HSE06 + SOC predicts that the junction between In₀.₃₇₅Al₀.₃₇₅Ga₀.₂₅As₀.₆₂₅P₀.₃₇₅ and InGaAs (62.5% In), strained to InP (001) has a barrier height for electrons going from In₀.₃₇₅Al₀.₃₇₅Ga₀.₂₅As₀.₆₂₅P₀.₃₇₅ to In₀.₆₂₅Ga₀.₃₇₅As of -0.662 eV, a barrier height for holes going from In₀.₃₇₅Al₀.₃₇₅Ga₀.₂₅As₀.₆₂₅P₀.₃₇₅ to In₀.₆₂₅Ga₀.₃₇₅As of -0.274 eV, a calculated band gap of In₀.₃₇₅Al₀.₃₇₅Ga₀.₂₅As₀.₆₂₅P₀.₃₇₅ of 1.47 eV and a calculated band gap of In₀.₆₂₅Ga₀.₃₇₅As of 0.536 eV.
HSE06 + SOC predicts that the junction between ZnCdSe (68.75% Zn) and Zn₀.₅₆₂₅Cd₀.₄₃₇₅Se₀.₇₅Te₀.₂₅, strained to Zn₀.₇₅Cd₀.₂₅Se (001) has a barrier height for electrons going from Zn₀.₆₈₇₅Cd₀.₃₁₂₅Se to Zn₀.₅₆₂₅Cd₀.₄₃₇₅Se₀.₇₅Te₀.₂₅ of 0.00204 eV, a barrier height for holes going from Zn₀.₆₈₇₅Cd₀.₃₁₂₅Se to Zn₀.₅₆₂₅Cd₀.₄₃₇₅Se₀.₇₅Te₀.₂₅ of -0.481 eV, a calculated band gap of Zn₀.₆₈₇₅Cd₀.₃₁₂₅Se of 1.91 eV and a calculated band gap of Zn₀.₅₆₂₅Cd₀.₄₃₇₅Se₀.₇₅Te₀.₂₅ of 1.43 eV.
HSE06 + SOC predicts that the junction between GaAsP (12.5% P) and InGaP (81.25% In), strained to GaAs (001) has a barrier height for electrons going from GaAs₀.₈₇₅P₀.₁₂₅ to In₀.₈₁₂₅Ga₀.₁₈₇₅P of -0.148 eV, a barrier height for holes going from GaAs₀.₈₇₅P₀.₁₂₅ to In₀.₈₁₂₅Ga₀.₁₈₇₅P of 0.311 eV, a calculated band gap of GaAs₀.₈₇₅P₀.₁₂₅ of 1.40 eV and a calculated band gap of In₀.₈₁₂₅Ga₀.₁₈₇₅P of 1.56 eV.
HSE06 + SOC gives the junction between AlGaN (68.75% Al) and AlGaN (43.75% Al), strained to AlN (0001) a barrier height for electrons going from Al₀.₆₈₇₅Ga₀.₃₁₂₅N to Al₀.₄₃₇₅Ga₀.₅₆₂₅N of -0.343 eV, a calculated band gap of Al₀.₆₈₇₅Ga₀.₃₁₂₅N of 4.80 eV and a calculated band gap of Al₀.₄₃₇₅Ga₀.₅₆₂₅N of 4.26 eV.